{"compound": "orthorhombic TiMo", "space_group": "Cmmm", "method": "PBEsol", "density of states within about 0.2 eV of the Fermi level [states/eV per atom]": 1.089, "mean Fermi velocity [10⁵ m/s]": 4.814}
{"compound": "TiNbSi4", "space_group": "P21/m", "system": "(010) surface, 7.1 Å film", "method": "PBEsol", "density of states within about 0.2 eV of the Fermi level [states/eV per atom]": 0.420}
{"compound": "zinc-blende FeN", "system": "(110) surface plane, 10.3 Å thick layer", "method": "LDA", "remark": "doubtful", "density of states within about 0.2 eV of the Fermi level [states/eV per atom]": 0.714}
{"compound": "orthorhombic FeCo2", "space_group": "Cmcm", "method": "PBEsol", "density of states within about 0.2 eV of the Fermi level [states/eV per atom]": 1.135, "spin polarisation near the Fermi level [%]": -37.99, "largest spin moment on one atom [μB]": 2.370}
{"compound": "monoclinic CoFe", "space_group": "P2_1/m", "measured": "CoFe (Pm-3m): ordered moment = 2.9 μB (for Fe, ordered alloy, neutron diffraction and magnetometer)", "method": "AM05", "density of states within about 0.2 eV of the Fermi level [states/eV per atom]": 0.934, "mean Fermi velocity [10⁵ m/s]": 3.167, "spin polarisation near the Fermi level [%]": -64.66, "largest spin moment on one atom [μB]": 2.549}
{"compound": "hexagonal VNbC2", "space_group": "P-6m2", "system": "(11-20) surface plane, 7.6 Å thick layer", "method": "PBEsol", "density of states within about 0.2 eV of the Fermi level [states/eV per atom]": 0.737}
{"compound": "hexagonal close-packed Lu", "system": "(0001) surface plane, 16.4 Å thick layer", "method": "PBEsol", "density of states within about 0.2 eV of the Fermi level [states/eV per atom]": 2.179}
{"compound": "B27 TiSi", "system": "(010) surface plane, 7.2 Å thick layer", "method": "PBE", "density of states within about 0.2 eV of the Fermi level [states/eV per atom]": 0.693}
{"compound": "rhombohedral CdSiSeTe2", "space_group": "R3m", "system": "two-dimensional (2D) nanosheet, 2-layer slab", "method": "optB88-vdW", "density of states within about 0.2 eV of the Fermi level [states/eV per atom]": 0.436}
{"compound": "TiWNi4", "space_group": "C2/m", "system": "(100) surface, 3.9 Å film", "method": "WC", "density of states within about 0.2 eV of the Fermi level [states/eV per atom]": 1.377}
{"compound": "monoclinic AgIn", "space_group": "C2/m", "method": "PBEsol", "density of states within about 0.2 eV of the Fermi level [states/eV per atom]": 0.317, "mean Fermi velocity [10⁵ m/s]": 12.10}
{"compound": "hexagonal Co3Ru", "space_group": "P6_3/mmc", "system": "(0001) surface plane, 8.0 Å thick layer", "method": "PBE", "density of states within about 0.2 eV of the Fermi level [states/eV per atom]": 1.833, "spin polarisation near the Fermi level [%]": 2.26, "largest spin moment on one atom [μB]": 1.321}
{"compound": "tetragonal Fe2CoNi", "space_group": "P4/mmm", "system": "(110) surface plane, 8.1 Å thick layer", "method": "WC", "density of states within about 0.2 eV of the Fermi level [states/eV per atom]": 0.754, "spin polarisation near the Fermi level [%]": -63.54, "largest spin moment on one atom [μB]": 2.983}
{"compound": "orthorhombic HfZr2N3", "space_group": "Pmmn", "system": "(010) surface plane, 4.6 Å thick layer", "method": "PBE", "remark": "doubtful", "density of states within about 0.2 eV of the Fermi level [states/eV per atom]": 0.527}
{"compound": "monoclinic Ni3Sn4", "space_group": "C2/m", "system": "(001) surface plane, 15.3 Å thick layer", "method": "PBE", "density of states within about 0.2 eV of the Fermi level [states/eV per atom]": 0.593}
{"compound": "hexagonal TiS", "space_group": "P-6m2", "system": "(11-20) surface plane, 8.0 Å thick layer", "method": "LDA", "density of states within about 0.2 eV of the Fermi level [states/eV per atom]": 0.955}
{"compound": "Sr", "system": "thin film exposing the (10-10) face, ≈11 Å thick, Sr → Pb substitution at the outermost Sr sites", "method": "r²SCAN", "remark": "doubtful: the average over energy may be far from the value at the Fermi level itself, and can even change the other way", "density of states within about 0.2 eV of the Fermi level [states/eV per atom]": 1.079}
{"compound": "cubic SnC", "space_group": "Fm-3m", "system": "(001) surface plane, 7.1 Å thick layer", "method": "PBE+SOC", "remark": "doubtful", "density of states within about 0.2 eV of the Fermi level [states/eV per atom]": 0.466}
{"compound": "cubic Mn", "space_group": "P4_132", "system": "(001) surface plane, 7.4 Å thick layer", "method": "LDA", "remark": "doubtful", "density of states within about 0.2 eV of the Fermi level [states/eV per atom]": 1.571}
{"compound": "hexagonal MoSiC2", "space_group": "P6_3mc", "system": "(10-10) surface plane, 10.7 Å thick layer", "method": "PBEsol", "density of states within about 0.2 eV of the Fermi level [states/eV per atom]": 0.385}
{"compound": "trigonal Bi3Se2S", "space_group": "P-3m1", "system": "(11-20) surface plane, 4.5 Å thick layer", "method": "PBE", "remark": "doubtful", "density of states within about 0.2 eV of the Fermi level [states/eV per atom]": 0.172}
{"compound": "VO2", "system": "thin film exposing the (100) face, ≈11 Å thick, O → Se substitution at the outermost O sites", "method": "r²SCAN", "density of states within about 0.2 eV of the Fermi level [states/eV per atom]": 0.347, "spin polarisation near the Fermi level [%]": 84.62, "largest spin moment on one atom [μB]": 1.385}
{"compound": "D019 MoCo3", "method": "PBE", "density of states within about 0.2 eV of the Fermi level [states/eV per atom]": 0.750, "spin polarisation near the Fermi level [%]": -9.26, "largest spin moment on one atom [μB]": 0.401}
{"compound": "Ac", "system": "thin film exposing the (110) face, thickness t ≈ 10 Å", "method": "r²SCAN", "density of states within about 0.2 eV of the Fermi level [states/eV per atom]": 1.602}